First-principles data

Calculations on the reaction CH3* + H* → CH4(g) (recombinative desorption) at the two atoms of one dimer (Ge-CH3 and Ge-H) on otherwise clean Ge(001)-2×1 (2.56 nm² cell) with rev-vdW-DF2//r2SCAN+rVV10 (remark: not checked against measurements) yield a reaction energy (to the separated products) of 0.51 eV, a reaction energy (to the adsorbed products, before desorption) of 0.52 eV and a desorption energy of the gaseous product of -0.01 eV.

Calculations on the reaction O-H* + MoO2Cl2 → O-MoO2Cl* + HCl (first ligand exchange) on hydroxylated wz-ZnO(0001) with 5.6 bridging OH per nm² (cell cross-section 1.08 nm² parallel to the surface) with RPBE//r2SCAN+rVV10 (remark: not checked against measurements; the polar slab has an unscreened field) yield a reaction energy (from the separated reactants to the separated products) of -0.92 eV, a reaction energy (from the separated reactants to the separated products, at the best site found) of -0.86 eV, a reaction energy (from the separated reactants to the adsorbed products, before desorption) of -0.89 eV and a desorption energy of the gaseous product of -0.03 eV.

Calculations on the reaction Ru(dmpd)2* → Ru(dmpd)* + dmpd* on Ru(10-11) (dmpd: 2,4-dimethylpentadienyl) with RPBE//rev-vdW-DF2 (remark: this method puts whole depositions too far uphill) yield a reaction energy (each species adsorbed separately) of -3.31 eV.

With r2SCAN+rVV10//rev-vdW-DF2, we obtain for CH3C* → CH2C* + H* on Si/Ti-terminated Ti5Si3(0001) (remark: not checked against measurements; run without spin, with rev-vdW-DF2's change with spin added; the program warned about an electronic state) a reaction energy (each species adsorbed separately) of -0.80 eV.

Calculations on the ligand transfer F* + SiCl4 → Cl* + SiFCl3, which hands Cl to a top Al atom (originally bonded to 3 O and 3 F; already with 1 Cl in place of as many F) on fluorinated α-Al2O3(0001), θ(F) = 15.3 nm⁻² (simulation cell with a 1.37 nm² cross-section parallel to the surface) with RPBE//r2SCAN+rVV10 (remark: not checked against measurements; a surface atom is also pulled from its site; the product has a lower form) yield a reaction energy (from the separated reactants to the separated products) of 0.79 eV and a desorption energy of the gaseous product of -0.24 eV.

With r2SCAN+rVV10, we obtain for the reaction Ru(tmm)(CO)3 → Ru(tmm)(CO)2* + CO* (Ru(tmm)(CO)3 = tricarbonyl(trimethylenemethane)ruthenium) at a full inhibitor layer of trimethoxy(propyl)silane (bound by Si(nPr)(OMe)3 → SiC6H15O3* + ½ H2; 1.8 per nm²) on pristine Pt(111) (cell footprint 1.67 nm²) (remark: not checked against measurements; the inhibitors move aside, over an unknown barrier) a reaction energy (from the separated reactants to the adsorbed products) of -0.97 eV.

With rev-vdW-DF2, we obtain for *CHNH → *HCN + *H over Rh(111) (remark: not checked against measurements) a reaction energy (each species adsorbed separately) of 0.20 eV.

Calculations on the reaction La-O + NH3 → La-NH2 + H-O of one molecule with one La-O bond in amorphous phase of LaAlO3 (one representative bond of length 2.33 Å between the attacked La (bound to 7 O) and the departing O (bound to 1 Al and 2 La, at 98° and 131° to the bond)) with PBE0-D3(BJ) on r2SCAN+rVV10 geometries (remark: the same calculation in r2SCAN+rVV10 missed its lab check on reaction energies; a learned potential made the glass; other bonds change too; the search is unsure in glasses with a metal) yield a reaction energy (from the free gas and the empty glass, negative if favourable) of 1.23 eV.

Calculations on the reaction Mo(HN(CH3)2)(N(CH3)2)(NH2)* → Mo(N(CH3)2)(NH2)* + HN(CH3)2* on Mo/N-terminated β-Mo2N(001) with r2SCAN+rVV10//rev-vdW-DF2 (remark: this method puts whole depositions too far uphill) yield a reaction energy (each species adsorbed separately) of -0.19 eV.

Calculations on the surface reaction CH2N* → CH2* + N* on the Si-terminated PtSi(011) surface (axes b < a < c) with r2SCAN+rVV10//rev-vdW-DF2 (remark: not checked against measurements; the surface itself rearranges) yield a reaction energy (each species adsorbed separately) of 1.11 eV.

Calculations on CH3C(C)O* + O* -> CH2C(C)O* + OH* on Mo (110) with RPBE//rev-vdW-DF2 (remark: not checked against measurements) yield a reaction energy (each species adsorbed separately) of 1.06 eV.

Calculations on the reaction O-H* + (O)2Si(OEt)2* → (O)3Si(OEt)* + EtOH (later ligand exchange; following O-H* + Si(OEt)4 → O-Si(OEt)3* + EtOH and then O-H* + O-Si(OEt)3* → (O)2Si(OEt)2* + EtOH; the grafted Si is bonded to two O of the surface) on amorphous SiO2 with a surface OH concentration of 4.1 per nm² (cell cross-section 1.45 nm² parallel to the surface) with ωB97M-V//r2SCAN+rVV10 with a CCSD(T) cluster correction (remark: not checked against measurements; may be largely strain; one patch of a glass that a learned potential made) yield a reaction energy (to the separated products) of 1.71 eV, a reaction energy (to the adsorbed products, before desorption) of 0.92 eV and a desorption energy of the gaseous product of 0.79 eV.

With r2SCAN+rVV10//rev-vdW-DF2, we obtain for the reaction Mo(N(CH3)2)3* → Mo(N(CH3)2)2* + N(CH3)2* on Si-terminated Mo3Si(110) (remark: this method puts whole depositions too far uphill) a reaction energy (each species adsorbed separately) of -0.50 eV.

Calculations on the reaction Si-F + NH3 → Si-NH2 + HF of one molecule with one Si-F bond in FSG (SiOF) with 7 at.% F (modeled as Si36F8O68) (one bond (1.58 Å) selected as representative, nearest neighbors of the attacked Si: F 1.58 Å, O 1.60 Å, O 1.61 Å, O 1.61 Å, leaving F bonded to 1 Si) with rev-vdW-DF2 on r2SCAN+rVV10 geometries (remark: the same calculation in r2SCAN+rVV10 missed its lab check on reaction energies; the glass is a bond-switching model) yield a reaction energy (from the free gas and the empty glass, with the by-product removed to the gas, negative if favourable) of 0.71 eV.

With RPBE//r2SCAN+rVV10, we obtain for the reaction H* + H* → H2(g) (recombinative desorption) at the two atoms of one dimer (Si-H and Ge-H) on H-covered Si0.75Ge0.25(001)-2×1, strained to the lattice of Si (−1.0%) (2.36 nm² cell) (remark: not checked against measurements; one random arrangement of the alloy; other bonds change too; the surface rearranged as it relaxed) a reaction energy (to the separated products) of 1.33 eV, a reaction energy (to the adsorbed products, before desorption) of 1.35 eV and a desorption energy of the gaseous product of -0.03 eV.

Calculations on dissociation of adsorbed SiH3F into SiH3* and F* on Si-terminated NiSi2(111) with RPBE//rev-vdW-DF2 (remark: not checked against measurements) yield a reaction energy (each species adsorbed separately) of -0.74 eV.